MnCoAl5 (P4/mmm), transition: Curie by r²SCAN disordered spins -> mean-field estimate of the Curie point from a disordered-spin calculation 519 K